{"compound": "La₂SnS₅", "space_group": "Pbam", "method": "HSE06", "calculated smallest direct band-gap energy Eg,dir [eV]": 0.73}
{"compound": "SrHPO4", "space_group": "P212121", "method": "HSE06", "calculated smallest direct band-gap energy Eg,dir [eV]": 7.10, "density ρ [g/cm^3]": 3.43, "energy above the convex hull of competing phases [meV/atom]": 27, "experiment": "SrHPO4 (phase not stated): density 3.544 g/cm³ (288 K)"}
{"compound": "Ba2Ge", "space_group": "Pnma", "method": "HSE06", "calculated smallest direct band-gap energy Eg,dir [eV]": 0.31, "calculated band gap with SOC [eV]": 0.32}
{"compound": "Pb3Ga4O6(AsO4)2", "space_group": "P321", "method": "HSE06", "calculated smallest direct band-gap energy Eg,dir [eV]": 4.24, "calculated band gap with SOC [eV]": 3.91, "density ρ [g/cm^3]": 6.57, "energy above the convex hull of competing phases [meV/atom]": 39}